According to LAK + Landauer transport, the fcc Cu(111)/Cu(111) interface with 7.5 × 10¹⁴ N atoms/cm² between the two sides (listed from the bottom up, close-packed rows parallel, the two leads twinned) (remark: the same calculation in r2SCAN missed its lab check on sharp joins of pure metals; an idealized interface; a lower structure may exist) has an ASR (area-specific resistance) of 1.49 fΩ m², a mean electron reflection probability of 62.5 % and a Landauer conductance per unit cross-sectional area of 0.4193 ×10¹⁵ S/m².
At the PBEsol + Landauer transport level, the Σ13 (320)[001] symmetric tilt grain boundary in bcc Mo (remark: the same calculation in r2SCAN missed its lab check) shows an ASR (area-specific resistance) of 0.644 fΩ m², a mean electron reflection probability of 44.2 % and a Landauer conductance per unit cross-sectional area of 0.6867 ×10¹⁵ S/m².
At the PBEsol + Landauer transport level, the asymmetric 61.9° grain boundary (1 -5 5)/(-7 -1 1) (Σ17) in A15 Mo3Al (remark: the same calculation in r2SCAN missed its lab check on pure metals' clean boundaries; may depend on the cell's size; may not be converged) shows an ASR (area-specific resistance) of 2.85 fΩ m², an average reflection probability R for electrons incident from the (1 -5 5) grain of 57.3 %, an average reflection probability R for electrons incident from the (-7 -1 1) grain of 61.9 % and a Landauer conductance per unit cross-sectional area of 0.2089 ×10¹⁵ S/m².
According to r2SCAN + Landauer transport, the Σ5 (001) twist grain boundary in fcc Au (remark: this method missed its lab check) has an ASR (area-specific resistance) of 0.260 fΩ m², a mean electron reflection probability of 18.4 % and a Landauer conductance per unit cross-sectional area of 0.7076 ×10¹⁵ S/m².
According to PBEsol + Landauer transport, the Σ3 (111)[1-10] symmetric tilt grain boundary in L12 Al3Sc (remark: the same calculation in r2SCAN missed its lab check on pure metals' clean boundaries) has an ASR (area-specific resistance) of 0.722 fΩ m², a mean electron reflection probability of 28.3 % and a Landauer conductance per unit cross-sectional area of 0.3924 ×10¹⁵ S/m².
At the LAK + Landauer transport level, an hcp Ru bicrystal boundary of symmetric tilt type, GB plane (30-37), tilt axis [1-210] (remark: the same calculation in r2SCAN missed its lab check) shows an ASR (area-specific resistance) of 0.586 fΩ m², a mean electron reflection probability of 50.7 % and a Landauer conductance per unit cross-sectional area of 0.8653 ×10¹⁵ S/m².
At the PBEsol + Landauer transport level, the fcc Rh(111) / 7 atomic planes of hcp Ru(0001) / fcc Rh(111) junction (listed from the bottom up, strained by up to 0.4%, close-packed rows parallel, the two leads twinned) (remark: the same calculation in r2SCAN missed its lab check on sharp joins of pure metals; an idealized interface) shows an ASR (area-specific resistance) of 0.507 fΩ m², a mean electron reflection probability of 52.8 % and a Landauer conductance per unit cross-sectional area of 1.041 ×10¹⁵ S/m².
According to PBEsol + Landauer transport, the interface between two C11b MoSi2(110) slabs with an interlayer of 11.3 Cl atoms per nm² (stack order bottom → top, close-packed rows ∥) (remark: the same calculation in r2SCAN missed its lab check on sharp joins of pure metals; an idealized interface; sensitive to the cell, as the crystal has few channels) has an ASR (area-specific resistance) of 80.6 fΩ m², a mean electron reflection probability of 90.7 % and a Landauer conductance per unit cross-sectional area of 0.01126 ×10¹⁵ S/m².
According to r2SCAN + Landauer transport, the L12 Al3Sc(111) / 3 atomic planes of N-terminated rock-salt TiN(111) / L12 Al3Sc(111) junction (listed from the bottom up, matched at 1:4:1 surface cells, strained by up to 2.3%, close-packed rows parallel, the two leads aligned) (remark: this method missed its lab check on sharp joins of pure metals; an idealized interface) has an ASR (area-specific resistance) of 4.60 fΩ m², a mean electron reflection probability of 71.3 % and a Landauer conductance per unit cross-sectional area of 0.1550 ×10¹⁵ S/m².
At the LAK + Landauer transport level, the (102)[010] symmetric tilt grain boundary in C11b WSi2 (remark: the same calculation in r2SCAN missed its lab check on pure metals' clean boundaries; a lower structure may exist; sensitive to the cell, as the crystal has few channels) shows an ASR (area-specific resistance) of 9.81 fΩ m², a mean electron reflection probability of 59.2 % and a Landauer conductance per unit cross-sectional area of 0.06034 ×10¹⁵ S/m².
At the r2SCAN + Landauer transport level, the fcc Cu(111) / fcc Ir(111) interface (sequence from the lowest layer up, 13:12 near-coincidence of surface cells, strains within 1.7%, 16° rotation between one crystal's close-packed rows and the next's) (remark: this method missed its lab check; an idealized interface) shows an ASR (area-specific resistance) of 0.486 fΩ m², a mean probability of electron backscattering into the lower Cu for incidence from that side of 24.4 %, a R̄ (incident from top Ir) of 57.1 % and a Landauer conductance per unit cross-sectional area of 0.8395 ×10¹⁵ S/m².
At the PBEsol + Landauer transport level, the (31-44) twin boundary in WC-type MoP (remark: the same calculation in r2SCAN missed its lab check on pure metals' clean boundaries) shows an ASR (area-specific resistance) of 1.80 fΩ m², a mean electron reflection probability of 56.1 % and a Landauer conductance per unit cross-sectional area of 0.3113 ×10¹⁵ S/m².
At the LAK + Landauer transport level, the Σ11 CSL symmetric tilt boundary in fcc Rh (GB plane (332), rotation axis [1-10]) (remark: the same calculation in r2SCAN missed its lab check) shows an ASR (area-specific resistance) of 0.312 fΩ m², a mean electron reflection probability of 41.3 % and a Landauer conductance per unit cross-sectional area of 1.322 ×10¹⁵ S/m².
At the PBEsol + Landauer transport level, the Σ37 (610)[001] symmetric tilt grain boundary in fcc Al (remark: the same calculation in r2SCAN missed its lab check) shows an ASR (area-specific resistance) of 0.253 fΩ m², a mean electron reflection probability of 28.0 % and a Landauer conductance per unit cross-sectional area of 1.105 ×10¹⁵ S/m².
At the r2SCAN + Landauer transport level, Al substituting for Ni at the asymmetric 52.2° grain boundary (3 -4 0)/(2 -11 10) (Σ75) in CsCl-type NiAl (lowest arrangement found, 1.63 antisite atoms per nm²) (remark: this method missed its lab check on pure metals' clean boundaries; a lower structure may exist; may not be converged) shows an ASR (area-specific resistance) of 0.717 fΩ m², an average reflection probability R for electrons incident from the (3 -4 0) grain of 42.2 %, an average reflection probability R for electrons incident from the (2 -11 10) grain of 42.8 % and a Landauer conductance per unit cross-sectional area of 0.5925 ×10¹⁵ S/m².
At the r2SCAN + Landauer transport level, the N-terminated rock-salt TaN(111) / C54 TiSi2(001) junction (listed from the bottom up, matched at 7:3 surface cells, strained by up to 0.3%, each crystal's close-packed rows turned from the last one's by 18°, with a the shortest axis and c the longest) (remark: this method missed its lab check on sharp joins of pure metals; an idealized interface) shows an ASR (area-specific resistance) of 3.49 fΩ m², an average reflection probability for electrons incident from the lower TaN of 87.4 %, a mean electron reflection probability for incidence from the upper TiSi2 of 60.7 % and a Landauer conductance per unit cross-sectional area of 0.2125 ×10¹⁵ S/m².